Calculated properties

We ran r2SCAN on C15 LaNi2 in Fd-3m (remark: without LO-TO splitting) and found that its top zone-centre optical mode is 214 cm-1.
We ran PET-MAD-S 1.6 (machine-learned potential) on CaAg2In in Fm-3m (at a pressure of 4.5 GPa) (remark: without LO-TO splitting) and found that its top zone-centre optical mode is 220 cm-1.
We ran r²SCAN+D3(BJ) on yavapaiite-type BaZrP2O8 (remark: without LO-TO splitting) and found that its top zone-centre optical mode is 1195 cm-1.
When TaZnGaMg in I-4m2 is calculated with HISS (remark: without LO-TO splitting), the top zone-centre optical mode is 338 cm-1.